## Sn4O2F2IBr in Cmm2
DFT-PBEsol results
remark: doubtful: the cell and its end members may not have kept one structure
formation energy referenced to the Cmme phases of Sn2OFBr and Sn2OFI: 5.093 meV per atom